First-principles data

At the r2SCAN level, the Sc2TaRu3(010) surface in Cmmm (outermost layer Sc, subsurface Ru) shows a surface energy of 2.1 J/m².
At the r2SCAN+rVV10 level, the monoclinic TaS3(10-1) surface (outermost layer S, subsurface 2 S) shows a surface energy of 0.2 J/m².
At the r2SCAN level, the (010) surface of SrAg2TiS4 in I222 (ending in 2 S over SrAg2Ti) shows a surface energy of 0.2 J/m².
At the r2SCAN+rVV10 level, the (0001) surface of 2H-WSe2 in P63/mmc (ending in Se over W) shows a surface energy of 0.2 J/m².
According to r2SCAN+rVV10, the Er(OH)2Cl(10-1) surface in P21/m (outermost layer O, subsurface H) has a surface energy of 0.7 J/m².
At the r2SCAN+U level, the V3O5F3(010) surface in Cc (outermost layer F, subsurface F and 2 O) shows a surface energy of 0.3 J/m².
At the r2SCAN+rVV10 level, the Y3SiTe2(001) surface in Immm (outermost layer Te, subsurface Y) shows a surface energy of 0.8 J/m².
According to r2SCAN+rVV10, the Ca3MgNi2(100) surface in C2/m (outermost layer Ca, subsurface Ca and Ca) has a surface energy of 0.4 J/m².
At the r2SCAN+rVV10 level, the (0001) surface of Sr2N in R-3m (ending in Sr over N) shows a surface energy of 0.5 J/m².
According to r2SCAN+rVV10, the GaAlSb2(101) surface in I-42d (outermost layer a half-occupied layer of Sb, subsurface Ga, Sb and Al) has a surface energy of 0.8 J/m².
At the r2SCAN level, the (10-2) surface of Cu5V2O10 in P21/c (ending in 0.5 O (out of 2 O) over Cu (out of Cu2O), half a plane of O, Cu, O, half a plane of O, CuO (out of Cu2O), 1.5 O (out of 2 O) and VO) shows a surface energy of 0.8 J/m².
According to r2SCAN, the ZrCo4Zn(100) surface in F-43m (outermost layer a half-occupied layer of Zn, subsurface 2 Co) has a surface energy of 2.2 J/m².
According to r2SCAN, the Sr5W3O14(001) surface in Cc (outermost layer Sr, subsurface Sr and O) has a surface energy of 1.1 J/m².
According to r2SCAN, a (102)-oriented surface of shimazakiite-4O (Ca2B2O5) (outermost layer O (out of CaBO2), subsurface Ca (out of CaO), BO, O (out of CaO), CaBO (out of CaBO2) and CaO2) has a surface energy of 0.7 J/m².
According to r2SCAN+U, the (101) surface of Ba3CrO5 in I4/mcm (ending in half a plane of O over O and Ba) has a surface energy of 0.7 J/m².
At the r2SCAN level, the (01-12) surface of InGaO3 in R-3 (ending in O over O and In) shows a surface energy of 1.4 J/m².
According to r2SCAN, the (100) surface of Heusler Au2ZrIn in Fm-3m (ending in half a plane of Au over ZrIn) has a surface energy of 1.3 J/m².
At the r2SCAN level, the Ti2Cu3(101) surface in P4/nmm (outermost layer TiCu, subsurface TiCu and 2 Cu) shows a surface energy of 2.3 J/m².
According to r2SCAN, the BaPd2Si2(111) surface in Cmcm (outermost layer Si, subsurface Pd) has a surface energy of 1.1 J/m².
According to r2SCAN, the NpAl2(100) surface in Fd-3m (outermost layer a half-occupied layer of Al, subsurface Np) has a surface energy of 1.6 J/m².
According to r2SCAN, the SrIr2P2(10-11) surface in P3221 (outermost layer a half-occupied layer of SrIr, subsurface P) has a surface energy of 1.4 J/m².
According to r2SCAN+rVV10, the TiS3(10-1) surface in P21/m (outermost layer S, subsurface 2 S) has a surface energy of 0.3 J/m².
According to r2SCAN, the RbSb2(PO4)(SO4)2(010) surface in P-1 (outermost layer a half-occupied layer of O, subsurface a half-occupied layer of O and OS) has a surface energy of 0.2 J/m².
At the r2SCAN level, the Mg2RhPt(110) surface in Fm-3m (outermost layer Mg2RhPt, subsurface Mg2RhPt) shows a surface energy of 1.7 J/m².
According to r2SCAN, the SmRu2B2(111) surface in Fddd (outermost layer Sm, subsurface B) has a surface energy of 1.9 J/m².
At the r2SCAN level, the (001) surface of marcasite-type RuSb2 in Pnnm (ending in RuSb2 over RuSb2) shows a surface energy of 1.3 J/m².
At the r2SCAN level, the ZnSe2O5(010) surface in Pbcn (outermost layer ZnO3, subsurface 2 Se) shows a surface energy of 0.5 J/m².
According to r2SCAN, the SrIr2GaSi(100) surface in P4/nmm (outermost layer SrIr2GaSi, subsurface SrIr2GaSi) has a surface energy of 1.4 J/m².
At the r2SCAN level, the Na2GeTeO6(11-24) surface in P-31c (outermost layer NaO, subsurface GeTeO4) shows a surface energy of 0.8 J/m².
According to r2SCAN, the C40 TaGe2(0001) surface (outermost layer TaGe2, subsurface TaGe2) has a surface energy of 1.9 J/m².
According to r2SCAN, the Sr4Ca5(100) surface in I4/mmm (outermost layer a half-occupied layer of Sr2Ca, subsurface 2 Ca) has a surface energy of 0.5 J/m².
According to r2SCAN+U, the (010) surface of Cu2Fe2Ge4O13 in P21/m (ending in half a plane of Cu over Fe, 4 O, Ge4O5, 4 O, Fe, 2 Cu and Fe) has a surface energy of 1.0 J/m².